First-principles data

Q: What does DFT-r2SCAN give for CmCoH6 (space group R-3m)?
A: The effective density of valence states at 300 K is 5.9e+18 per cm³, the distance to the next valence band of its spin is 0.00 eV and the distance to the valence top of the other spin is 0.81 eV.

Q: What does r2SCAN+U give for MnPaNpO6 (space group C2/c)?
A: The effective density of valence states at 300 K is 6.6e+20 per cm³, the distance to the next valence band of its spin is 0.00 eV and the distance to the valence top of the other spin is 1.70 eV.

Q: What does DFT-r2SCAN give for Np2Zr2O5Se2 (space group I4/mmm)?
A: The effective density of valence states at 300 K is 2.1e+20 per cm³, the distance to the next valence band of its spin is 0.05 eV and the distance to the valence top of the other spin is 1.25 eV.

Q: What does r2SCAN+U+rVV10 give for CsSrTiBr6 (space group P1)?
A: The effective density of valence states at 300 K is 1.6e+20 per cm³, the distance to the next valence band of its spin is 1.02 eV and the distance to the valence top of the other spin is 1.11 eV.